{"formula": "Na5InO4", "sg": "Pmmn, #59", "case": "(010) surface plane, thickness t = 15.2 Å", "xc": "HSE06", "surface energy [J/m²]": 0.72}
{"formula": "ZrCo2Al", "sg": "Fm-3m, #225", "case": "substitutional Ga impurity at the Al site, 1 out of 8", "xc": "PET-OMat-S (machine-learned potential)", "substitution energy [eV]": 0.33}
{"formula": "ScRhGa5", "sg": "P4/mmm, #123", "case": "substitutional Ni impurity at the Rh site, 1 out of 4", "xc": "MACE-MPA-0 (machine-learned potential)", "substitution energy [eV]": 0.82}
{"formula": "FrGaSSe", "sg": "P-1, #2", "case": "(100) surface plane, thickness t = 5.5 Å", "xc": "PBEsol", "electron affinity [eV]": 2.27}
{"formula": "AsS2", "sg": "P21", "xc": "LDA", "remark": "doubtful: it includes the strain energy of another functional's geometry", "energy of formation [eV per atom]": -0.17}
{"formula": "LuAuAl", "sg": "P31m, #157", "case": "substitutional Hf impurity at the Lu site, 1 out of 9", "xc": "HSE06", "substitution energy [eV]": 0.73}
{"formula": "Sr4Zn", "sg": "I4/m, #87", "xc": "PET-MAD-S 1.6 (machine-learned potential)", "shear modulus (Hill average) [GPa]": 5.24, "Young's modulus (Hill average) [GPa]": 13.75, "elastic constant C11 [GPa]": 18.08, "elastic constant C12 [GPa]": 11.13, "elastic constant C13 [GPa]": 5.38, "elastic constant C33 [GPa]": 30.36}
{"formula": "wurtzite MgTe", "sg": "P63mc", "case": "P substituting for Mg, 1 in 24", "xc": "PBEsol", "net spin moment of the cell [μB]": 1, "largest spin moment on one atom [μB]": 0.445}